First-principles data

ordered Ga<sub>0.4</sub>Al<sub>0.6</sub>Sb (space group #8), -1.5% biaxial strain in the (001) plane by PBE => volume 29.6 Å3/atom
Nb<sub>2</sub>LiCsO<sub>6</sub> (space group #123) by r2SCAN0 => calculated energy band gap 3.59 eV
GaBiO<sub>3</sub> (space group #12), +1.6% uniaxial strain along [001], other dimensions held by PBE+D4 => energy difference ΔE with respect to the unstrained lattice 1.953 meV/atom, longitudinal stress in uniaxial tension (+) or compression (−) 2.745 GPa
Ni<sub>7</sub>CoSi<sub>4</sub> (space group #164) by PET-OMat-S (machine-learned potential) => second-order elastic constant C<sub>44</sub> 56.33 GPa, polycrystalline Poisson's ratio ν (Hill average) 0.362, polycrystalline longitudinal sound velocity 6.279 km/s, polycrystalline transverse sound velocity 2.921 km/s, θ<sub>D</sub> from the mean sound velocity 441.8 K
AuCuSnBi (space group P3m1) by PBE => (ρλ)_c 12.98 10⁻¹⁶ Ω m²
AlZr<sub>3</sub>HfN<sub>3</sub> (space group #187) by PBEsol => volume 13.8 Å3/atom
As<sub>2</sub>Sb<sub>2</sub>S<sub>3</sub>Se<sub>3</sub> (space group #160), at 1 GPa by r2SCAN => orientationally averaged effective hole mass (harmonic average) 0.412 m₀
HfZrV2Si4 (space group Pmm2), at 10 GPa by PBEsol => volume 14.4 Å3/atom